When orthorhombic KNaS in Pnma, orthorhombic is calculated with HSE06 (remark: without LO-TO splitting), the top optical phonon is 345 cm-1.